According to ωB97M-V/SMD//B3LYP-D4, the oxidation of the In–N bond in the InN cluster model In(OH)2(H2O)-NH2 by Br2 in aqueous solution (microsolvated by 3 additional H2O, c(etchant) = 1 mol/L, oxidation in multiple steps) (remark: this method missed its lab check; includes the metal's uptake of water; the metal may hold too few waters) has an electronic energy of the reactant complex relative to the separated reactants of -52.3 kJ/mol, an electronic energy of the third transition state relative to the separated reactants (In-Br forms and In-O breaks) of -91.6 kJ/mol and an electronic energy of the fourth transition state relative to the separated reactants (In-N breaks) of -106.9 kJ/mol.
At the BEEF-vdW on rev-vdW-DF2 geometries level, an ordered monolayer of the sulfonic acid C18H38O3S (R-SO3H → RSO3* + ½ H2, R = octadecyl) on pristine (111) facet of Al (coverage 3.63 molecules nm⁻², 1 per surface cell) (remark: not checked against measurements; a thicker slab binds a little more weakly) shows a reaction energy per molecule (from the uncoated surface and the gas, negative if favourable) of -3.28 eV.
At the r2SCAN molecular dynamics level, the gallium recoil atom in ordered In0.5Ga0.5As (CuAu-ordered zinc blende, PKA bonded to 4 As, 144-atom supercell, 0 K, recoil along [-0.41 -1 -0.02], 41° from the nearest bond direction, impact parameter 1.3 Å to the As atom 4.7 Å ahead, single trajectory at E_PKA = 24.8 eV) shows a kinetic energy of the struck atom (at 652.86 fs) of 0.41 eV, a kinetic energy of the struck atom (at 975.36 fs) of 0.19 eV and a kinetic energy of the struck atom (at 1462.86 fs) of 0.15 eV.
According to HSE06 ΔSCF on r2SCAN+rVV10 geometries, a surface O atom (bonded to 4 La; 0.6 Å below the adsorbate-free surface's top heavy atom) beside intact adsorbed pyridine on bare hexagonal La2O3(0001) (coverage 0.83 per nm²) (remark: its lab check passed, but had no case like this; the substrate's O line converged slowly; a little less sure, as it converged slowly) has a core-level O 1s binding-energy shift (relative to the substrate's own line) of -0.15 eV.
According to r²SCAN, diffusion of the interstitial H in bulk RuAl (remark: this method missed its lab check) has a migration barrier of 0.19 eV.
At the optB88-vdW//rev-vdW-DF2 level, Ir(100) with adsorbed CHC(O)CCO (remark: the same calculation in rev-vdW-DF2 missed its lab check) shows a formation energy (against CH4(g), H2O(g) and H2(g)) of 4.82 eV.
At the DD-PBE0 on HSE06 geometries level, the (O_As–Ga_As) defect complex in zinc-blende gallium(III) arsenide (charge 0, spin 1/2, about C1 symmetry, nucleus: Ga with 3 As at 2.44 to 2.49 Å and 1 Ga at 2.50 Å, 2.5 Å from the atom with the most spin) (remark: the isotropic part lacks core polarization) shows an isotropic ⁶⁹Ga hyperfine coupling a of 408 MHz and an axial ⁶⁹Ga hyperfine coupling b (A∥ = a + 2b) of 52.0 MHz.
At the r2SCAN + transition-state theory with a kT/h prefactor level, oxygen vacancy near the SiO2/GaN(1-100) interface (0.7 Å into the amorphous SiO2 from interface 1, total charge 0, reaction: the O vacancy + H2 → 2 H on its cations) (remark: one path at one site in one model; an end point may not be fully relaxed; more than one step, with one saddle converged; not checked against measurements) shows a log10 of the zero-point-corrected forward rate per second (at 125 °C) of -8.3 and a log10 of the zero-point-corrected forward rate per second (at 400 °C) of 0.6.
According to HSE, Ru_Zn in ordered Mg0.5Zn0.5O (No. 26) (chemically ordered alloy) has a distance from the Ru atom to its nearest neighbour, O (charge +3) of 1.78 Å, a displacement of the Ru atom from the lattice site (charge +3) of 0.32 Å, a distance from the Ru atom to its nearest neighbour, O (charge +2) of 1.87 Å, a displacement of the Ru atom from the lattice site (charge +2) of 0.33 Å, a distance from the Ru atom to its nearest neighbour, O (charge +1) of 1.99 Å and a displacement of the Ru atom from the lattice site (charge +1) of 0.37 Å.
At the LC-ωPBE-D3(BJ)/SMD//B3LYP-D4 level, SiF3–N(CH3)SiH3 + H2O (aqueous Si–N cleavage, SiCN cluster model) (alt. to lowest path found, associative mechanism, pure H₂O, 3 additional explicit H₂O) (remark: this method missed its lab check; rough, as a constrained structure stands in for a saddle; the vibrations don't confirm a saddle; a structure keeps a stray imaginary mode; ωB97M-V's Si-N barriers are far below those from measured etch rates) shows a Gibbs energy barrier at 25 °C (largest rise from the reactants or any minimum reached first) of 41.1 kJ/mol.
According to rev-vdW-DF2 on r2SCAN+rVV10 geometries, one HF molecule in a-GeO2 (most stable location in one simulation box, center-to-nearest-atom distance in undisturbed glass: 2.44 Å, shortest contact: H···O 1.61 Å) (remark: not checked against measurements; a learned potential made the glass) has a solution energy (from the free gas, negative if bound) of -0.53 eV.
At the HSE level, Ca on Y's site next to Ca on Y's site in cubic Y2O3 (Ia-3) (charge -1, spin 1/2, on the Y site with 6 O at a mean 2.28 Å and the Y site with 6 O at a mean 2.28 Å, about C1 symmetry, nucleus: O with 3 Y at 2.25 to 2.28 Å and 1 Ca at 2.31 Å, 2.93 Å from the atom with the most spin) (remark: this charge is never the stable one) shows a principal ¹⁷O hyperfine value (smallest in size) of 1.29 MHz, a principal ¹⁷O hyperfine value (middle in size) of 1.37 MHz, a principal ¹⁷O hyperfine value (largest in size) of -24.2 MHz and a core-polarization part of the isotropic ¹⁷O hyperfine coupling of 7.17 MHz.
According to r²SCAN, an O vacancy with added 2 F near the interface of SiO2 on the polar faces of 4H-SiC (5.0 Å into the amorphous SiO2 from interface 1, the Si face (0001) of 4H-SiC against SiO2) (remark: one site in one model; not checked against measurements) has a binding energy (positive if bound) relative to 2 separate atoms of interstitial F 3.2 Å into the amorphous SiO2 (Fermi level at the VBM of 4H-SiC) of 9.45 eV, a binding energy (positive if bound) relative to 2 separate atoms of interstitial F 3.2 Å into the amorphous SiO2 (Fermi level at mid-gap of 4H-SiC) of 6.85 eV and a binding energy (positive if bound) relative to 2 separate atoms of interstitial F 3.2 Å into the amorphous SiO2 (Fermi level at the CBM of 4H-SiC) of 4.24 eV.
According to optB86b-vdW on r2SCAN geometries, indium diffusing by the vacancy mechanism in molybdenum mononitride (No. 62) (Mo-site substitution plus Mo vacancy, b < c < a cell convention) (remark: not checked against measurements; the perfect host can distort, which makes this less sure; a structure wasn't relaxed in its final electronic state; activation energies built on it missed their lab check) has a migration barrier (along [010]) of 3.36 eV, a upper bound on the migration barrier (within the (100) plane) of 3.53 eV, a upper bound on the migration barrier (in all three dimensions) of 3.73 eV and a top of the highest hop in which the guest moves (above the lowest guest-vacancy pair) of 0.57 eV.
According to DD-PBE0 on r2SCAN geometries, an added Mn atom in organosilicate glass (SiCOH), methyl-to-silicon ratio 2:3 (ε_F = E_g/2, referenced to the VBM) (remark: not checked against measurements; the glass is a bond-switching model; a higher charge may be more stable; no lower charge was tried) has a most stable charge state of 2 e.
According to r²SCAN, a Zn atom (bonded to 4 O; 3.96 Å from the defect) at interstitial H (charge -1; as a hydroxyl; nearest metals Zn at 2.2 Å, Zn at 2.4 Å, Zn at 2.4 Å, Zn at 2.5 Å and Zn at 2.6 Å) in amorphous gallium-zinc oxide (1:2 Ga:Zn) (remark: such values missed their lab check; a learned potential made the glass; metals trap two of the electrons, and in HSE06 such forms are almost never as stable as charge +1; includes a lasting rearrangement of the glass) has a quadrupole coupling C_Q of ⁶⁷Zn of 27.0 MHz and a field-gradient asymmetry η of 0.85.
According to ωB97M-V/SMD//B3LYP-D4, oxidative attack by aqueous H2SO5 on the Ge–H bond of the Ge model cluster Ge(GeH3)3-H (one-step oxidation mechanism, with 3 additional explicit waters, etchant as a preformed complex at 1 M) (remark: this method missed its lab check; B3LYP-D4 and ωB97M-V disagree, so the saddle may be misplaced; probably too high, as this functional overestimates saddles with a long O-O bond; ωB97M-V's barriers for Ge and SiGe are far above those from measured etch rates) has a gas-phase electronic part of the Gibbs energy barrier at 25 °C of 84.3 kJ/mol, a continuum solvation part of the Gibbs energy barrier at 25 °C of -14.1 kJ/mol, a zero-point part of the Gibbs energy barrier at 25 °C of -6.6 kJ/mol, a thermal enthalpy part of the Gibbs energy barrier at 25 °C of 3.1 kJ/mol and an entropic (-TΔS) part of the Gibbs energy barrier at 25 °C of 48.3 kJ/mol.
At the RPBE//r2SCAN+rVV10 level, the etch step O3(g) → O (on 1 Se) + O2 (near the surface, with no covalent bond to it) (O3 breaking its O-O bond) on 1L WSe2 (1.51 nm² slab cell) (remark: not checked against measurements; its electronic state is in doubt) shows a reaction energy (from the separated reactants to the product) of -0.79 eV.
According to ωB97X-D3(BJ), an intermediate of the gas-phase ligand exchange MoH(O)2Cl + AlH3 → MoH2(O)2 + AlH2Cl (singlet, whose only reacting bonds are the old Mo-Cl and the new Mo-H) has an entropy at 298 K and 1 bar relative to the separated reactants of -130.3 J/(mol K), a O-Al distance (additional bond between the two reactants) of 1.71 Å, a O-Al Mayer bond order (additional bond between the two reactants) of 1.01 and a total Hirshfeld charge on the first reactant's atoms of -0.25 e.
According to r²SCAN, an O atom (bonded to 2 In and 2 Zn; 3.98 Å from the defect) at an O vacancy with one H 3.1 Å away (charge -1; as H on metal; the missing O was bonded to 1 In, 2 Ga and 1 Zn; the metals nearest to the vacant site are Zn at 1.6 Å, In at 2.0 Å, Ga at 2.3 Å, In at 3.2 Å and Ga at 3.4 Å) in low-density amorphous structure of InGaZnO4 at 5.24 grams per cubic centimetre (remark: not checked against measurements; a learned potential made the glass; it may ionize in a larger cell; metals trap two of the electrons, and in HSE06 such forms are almost never as stable as charge +1; without the cell's charged background, about 0.2 eV higher per unit of positive charge; with the core hole its sign may differ) has an initial-state O 1s binding-energy shift (relative to its element's mean in the defect-free film) of -0.35 eV and an initial-state O 1s binding-energy shift (relative to the same atom without the defect) of -0.46 eV.
According to DD-PBE0 on r2SCAN geometries, a single Fe atom inserted into an amorphous SiCN:H network with 39 at.% H (charge +1, Fermi level at the gap centre, ⟨lowest-energy site⟩ averaged over the simulation cells) (remark: not checked against measurements; the glass is a bond-switching model; the glass settled further in some cells) has a solution energy (against a free Fe atom) of -1.22 eV.
At the LAK + defect scattering theory level, the (V_Hf–C_i) defect complex in hafnium disilicide (No. 63) (remark: not checked against measurements) shows a residual resistivity in the dilute limit (averaged over directions) of 79.4 μΩ cm per at.%.
At the RPBE level, a perfect crystal of C11b MoSi2 (strained along the (103) normal at 0 K, transverse cell clamped, shear-free, in the smallest cell so no slip can occur) (remark: not checked against measurements) shows an ideal tensile strength (the highest normal stress) of 36.6 GPa.
According to binary-encounter-Bethe (BEB) theory on G0W0 levels//ωB97X-D3(BJ), gaseous BH(PH3) (name: hydrido(phosphine)boron) (remark: not checked against measurements) has a total electron-impact ionization cross section at 50 eV of 8.03 Å², a total electron-impact ionization cross section at 70 eV of 7.99 Å², a total electron-impact ionization cross section at 100 eV of 7.38 Å², a total electron-impact ionization cross section at 200 eV of 5.42 Å², a total electron-impact ionization cross section at 500 eV of 3.00 Å² and a total electron-impact ionization cross section at 1000 eV of 1.78 Å².